Simulation summary

| Compound | Space group | Theory | Result |
|---|---|---|---|
| ScMgGaAl | Pmmm | r2SCAN | per-atom electron population of the occupied Sc(3d) states 2.1; occupied Sc 3d band center relative to the Fermi level -1.65 eV; per-atom electron population of the occupied Ga(4s) states 1.3; occupied Ga 4s band center relative to the Fermi level -6.45 eV; per-atom electron population of the occupied Ga(4p) states 2.7; occupied Ga 4p band center relative to the Fermi level -2.72 eV |
| K2MgH4 | I4/mmm | r2SCAN | per-atom electron population of the occupied K(3p) states 6.0; normalized first moment of the occupied K 3p projected density of states about the VBM -12.83 eV; per-atom electron population of the occupied H(1s) states 1.6; normalized first moment of the occupied H 1s projected density of states about the VBM -1.26 eV |
| Ba3Np2N6 | I4/mmm | r2SCAN | per-atom electron population of the occupied Ba(5p) states 5.9; occupied Ba 5p band center relative to the Fermi level -12.10 eV; per-atom electron population of the occupied Np(6d) states 2.2; occupied Np 6d band center relative to the Fermi level -3.02 eV; per-atom electron population of the occupied Np(5f) states 3.9; occupied Np 5f band center relative to the Fermi level -1.24 eV |
| Ag2PbTiF8 | P2/m | r2SCAN | per-atom electron population of the occupied Ag(4d) states 9.9; normalized first moment of the occupied Ag 4d projected density of states about the VBM -0.99 eV; per-atom electron population of the occupied Pb(6s) states 1.9; normalized first moment of the occupied Pb 6s projected density of states about the VBM -5.93 eV; per-atom electron population of the occupied Pb(6p) states 0.6; normalized first moment of the occupied Pb 6p projected density of states about the VBM -4.50 eV |
| Ba8Bi6O21 | P-1 | r2SCAN | per-atom electron population of the occupied O(2p) states 5.1; occupied O 2p band center relative to the Fermi level -2.62 eV |
| EuB2O4 | Pbcn | r2SCAN | per-atom electron population of the occupied O(2p) states 4.2; normalized first moment of the occupied O 2p projected density of states about the VBM -7.28 eV |
| La2Pd2Pt5Sb | P4/mbm | r2SCAN | per-atom electron population of the occupied Pt(5d) states 9.0; occupied Pt 5d band center relative to the Fermi level -3.15 eV; per-atom electron population of the occupied Sb(5s) states 1.6; occupied Sb 5s band center relative to the Fermi level -10.01 eV; per-atom electron population of the occupied Sb(5p) states 3.4; occupied Sb 5p band center relative to the Fermi level -4.01 eV |
| C4H12AlN | P21/c | r2SCAN+rVV10 | per-atom electron population of the occupied N(2p) states 4.0; normalized first moment of the occupied N 2p projected density of states about the VBM -3.61 eV; per-atom electron population of the occupied H(1s) states 0.8; normalized first moment of the occupied H 1s projected density of states about the VBM -3.63 eV; per-atom electron population of the occupied Al(3p) states 1.3; normalized first moment of the occupied Al 3p projected density of states about the VBM -1.46 eV |